r2SCAN predicts that an O atom (neighbours Zn at 1.99 Å (which has 3 O), In at 2.16 Å (5 O), Zn at 2.16 Å (4 O), In at 2.39 Å (6 O); 2.31 Å from the defect) at an O vacancy holding two H (charge +1; as two H on metals; the missing O was bonded to 2 In and 2 Zn; nearest metals Zn at 2.0 Å, In at 2.0 Å, Zn at 2.2 Å, In at 2.9 Å and Ga at 3.0 Å) in amorphous indium gallium zinc oxide with an atomic ratio of In:Ga:Zn = 1:1:4 (remark: a learned potential made the glass; the structure isn't a minimum in HSE06; this form is never the stable one in HSE06) has a s contribution to the local spin moment in the PAW sphere of 0.007 electrons and an atomic p spin population (PAW sphere) of 0.152 electrons.
r2SCAN predicts that the B–C complex (B_Si–C_Si) in beta-Si3N4 (charge 0, C1 symmetry, local vibrational mode: the 2nd highest of 5) (remark: may lie within the host's longitudinal optical band) has a harmonic wavenumber shift Δν for ¹⁵N-for-¹⁴N substitution at one nitrogen atom 1.42 Å from the defect's carbon of -4.5 cm⁻¹.